Computed values

Ta2NbSi6 (space group C222)
functional: DFT (PBE)
density of states within about 0.4 eV of the Fermi level: 0.308 states/eV per atom
energy of mixing from TaSi2 and NbSi2 in the P6222 structure: -1.331 meV/atom

Ag2CuAl9 (space group P4/mmm)
functional: DFT (PBEsol)
remark: doubtful
density of states within about 0.4 eV of the Fermi level: 0.381 states/eV per atom